First-principles data

Formula	Case	Theory	Remark	Result
O vacancy with 2 added Cl atoms near the amorphous SiO2/amorphous InGaZnO4 interface	depth in a-InGaZnO4 = 1.3 Å, relative to interface 1	r²SCAN	one site in one model; a metastable level in HSE06; the glass itself may hold the carrier; includes a wider rearrangement of the stack; its depth differs with its charge; the same calculation in HSE06 missed its lab check	trap energy E_T − E_V for the +2/+1 transition, with respect to the a-InGaZnO4 valence band 1.12 eV
oxygen interstitial near the heterointerface of an amorphous HfO2 film on amorphous InGaZnO4	4.5 Å from interface 2 in a-InGaZnO4, bonded to 2 O for q = +2 and to 1 In + 2 Zn for q = -2	TASK	one site in one model; a metastable level in HSE06; the glass itself may hold the carrier; the defect moves or rebonds away from this site; not converged with the cell's size; its depth differs with its charge; the same calculation in HSE06 missed its lab check	trap energy E_T − E_V for the -1/-2 transition, with respect to the a-InGaZnO4 valence band 0.95 eV
oxygen-vacancy–nitrogen complex near the interface of an amorphous Al2O3 film on amorphous InGaZnO4	depth in a-InGaZnO4 = 0.2 Å, relative to interface 1	r²SCAN	one site in one model; the glass itself may hold the carrier; the defect moves or rebonds away from this site; includes a wider rearrangement of the stack; its depth differs with its charge; the same calculation in HSE06 missed its lab check	trap energy E_T − E_V for the +5/0 transition, with respect to the a-InGaZnO4 valence band 1.32 eV; trap energy E_T − E_V for the +4/-1 transition, with respect to the a-InGaZnO4 valence band 1.16 eV